Calculations on polar orthorhombic ZrO₂ (space group Pca2₁) ((101) thin film, -2% biaxial misfit strain, collective polarization reversal with O²⁻ moving across the cation layers, via space group Pbcm) with DFT (r2SCAN) (remark: not checked against measurements) yield a switching barrier of 121.1 meV per formula unit and a spontaneous polarization (half the charge switched along c) of 65.7 μC/cm².
With DFT (r2SCAN), we obtain for titanium-doped Hf₀.₂₅Zr₀.₇₅O₂ in the polar Pca2_1 phase, Ti on 3.12% of cation sites (mechanically free, single SQS configuration Zr₂₄Hf₇TiO₆₄, uniform polarization flip, spacer layers turn polar and polar layers turn into spacers) (remark: not checked against measurements; another path to the same state is lower) a switching barrier of 63.6 meV per formula unit.
With HSE06 on r2SCAN+rVV10 geometries, we obtain for wurtzite AlN co-doped with Be (25% of cation sites) and Ge (25% of cation sites) (fully relaxed, one Al₂₄Be₁₂Ge₁₂N₄₈ SQS, uniform switching through the layered hexagonal (P6_3/mmc) structure) (remark: not checked against measurements) a switching barrier of 373.5 meV per formula unit.
Calculations on wurtzite AlN co-doped with Mg (25% of cation sites) and Ta (12.5% of cation sites) (biaxially strained (-3%) (0001) film, single Al₃₀Mg₁₂Ta₆N₄₈ SQS, coherent polarization reversal through the layered hexagonal phase) with DFT (PBEsol) (remark: not checked against measurements) yield a switching barrier of 421.8 meV per formula unit, an energy of the reversed state relative to the start, with the dopants left in place of -0.7 meV per formula unit and a spontaneous polarization (half the charge switched along c) of 137.6 μC/cm².
Calculations on wurtzite ZnO with 8.33% of the anions replaced by S (stress: 0, cell: Zn₄₈O₄₄S₄, polarization switching: homogeneous, path: via layered hexagonal) with DFT (PBEsol) (remark: not checked against measurements) yield a switching barrier of 156.0 meV per formula unit, an energy of the reversed state relative to the start, with the dopants left in place of 0.0 meV per formula unit and a spontaneous polarization (half the charge switched along c) of 83.4 μC/cm².
Calculations on cation-codoped polar orthorhombic HfO₂ containing Mg (3.12% of cation sites) and W (3.12% of cation sites) (zero stress, one Hf₃₀MgWO₆₄ SQS supercell, best unconstrained minimum-energy path found for switching 32 f.u.) with DFT (PBEsol) (remark: not checked against measurements) yield a switching barrier of 56.0 meV per formula unit.
Calculations on polar orthorhombic (Pca21) Hf0.5Zr0.5O2 ((011) film at +2% biaxial strain, one quasi-random Hf16Zr16O64 cell, lowest unconstrained path found for polarization reversal in 32 formula units) with r2SCAN+rVV10 (remark: not checked against measurements) yield a switching barrier of 23.2 meV per formula unit.
Calculations on cation-codoped polar orthorhombic ZrO₂ containing Mg (6.25% of cation sites) and Ta (12.5% of cation sites) (zero external stress, single Zr₂₆Ta₄Mg₂O₆₄ SQS cell, concerted ferroelectric switching by O migration across the cation layers via Pbcm) with HSE06 on r2SCAN+rVV10 geometries (remark: not checked against measurements) yield a switching barrier of 169.4 meV per formula unit.
With r2SCAN+rVV10, we obtain for La,Ce-codoped polar orthorhombic (Pca2_1) Hf₀.₅Zr₀.₅O₂ with La on 6.25% and Ce on 3.12% of the cation sites and compensating vacancies on 1.56% of the O sites (zero stress, one Zr₁₅Hf₁₄La₂CeO₆₃ SQS supercell, best unconstrained minimum-energy path found for switching 32 f.u.) (remark: not checked against measurements) a switching barrier of 37.2 meV per formula unit.
With HSE06 on r2SCAN+rVV10 geometries, we obtain for Pca2₁ HfO₂ with 6.25% Lu on cation sites, compensated by vacancies on 1.56% of O sites ((001)-oriented film at 0% epitaxial strain, biaxial, one Hf₃₀Lu₂O₆₃ special quasirandom structure, uniform switching through the Pbcm phase, oxygen ions passing through the cation planes) (remark: not checked against measurements) a switching barrier of 199.1 meV per formula unit.
With r2SCAN+rVV10, we obtain for cation-codoped polar orthorhombic HfO₂ containing Y (6.25% of cation sites) and P (6.25% of cation sites) (zero stress, one Hf₂₈Y₂P₂O₆₄ SQS supercell, best unconstrained minimum-energy path found for switching 32 f.u.) (remark: not checked against measurements; the path passes a structure below both polar states) a switching barrier of 17.2 meV per formula unit.
Calculations on Pca2₁ HfO₂ with 6.25% Sc on cation sites, compensated by vacancies on 1.56% of O sites ((001) film, -2% biaxial strain, Hf₃₀Sc₂O₆₃ SQS cell, homogeneous polarization switching via the tetragonal phase) with DFT (LDA) (remark: not checked against measurements) yield a switching barrier of 57.7 meV per formula unit, an energy of the reversed state relative to the start, with the dopants left in place of 5.9 meV per formula unit and a spontaneous polarization (half the charge switched along c) of 57.9 μC/cm².
With HSE06 on r2SCAN+rVV10 geometries, we obtain for cation-codoped polar orthorhombic ZrO₂ containing Mg (6.25% of cation sites) and W (6.25% of cation sites) (mechanically free, single SQS configuration Zr₂₈Mg₂W₂O₆₄, uniform polarization flip, spacer layers turn polar and polar layers turn into spacers) (remark: not checked against measurements; the band's highest image may be no saddle; may be too low, as this method's own top may lie elsewhere; another path to the same state is lower) a switching barrier of 6.1 meV per formula unit.
With r2SCAN+rVV10, we obtain for wurtzite AlN with Zn on 16.7% of the cation sites and Hf on 16.7% of the cation sites ((0001) film at 0% biaxial strain, one quasi-random Al32Zn8Hf8N48 cell, uniform polarization reversal through the layered hexagonal structure) (remark: not checked against measurements) a switching barrier of 316.9 meV per formula unit, an energy of the reversed state relative to the start, with the dopants left in place of -8.1 meV per formula unit and a spontaneous polarization (half the charge switched along c) of 120.5 μC/cm².
With DFT (PBEsol), we obtain for Pca2₁ HfO₂ with 6.25% Sr on cation sites, compensated by vacancies on 3.12% of O sites ((111)-oriented film at -2% biaxial strain, single Hf₃₀Sr₂O₆₂ special quasirandom structure, lowest unconstrained polarization-switching path found for 32 formula units) (remark: not checked against measurements; the path passes a structure below both polar states) a switching barrier of 20.9 meV per formula unit.
With DFT (r2SCAN), we obtain for wurtzite Al₀.₆₇Sc₀.₃₃N co-doped with Mg (4.17% of cation sites) and Hf (4.17% of cation sites) (fully relaxed, one Al₂₈Sc₁₆Hf₂Mg₂N₄₈ SQS, uniform switching through the layered hexagonal (P6_3/mmc) structure) (remark: not checked against measurements; probably an upper bound) a switching barrier of 62.1 meV per formula unit.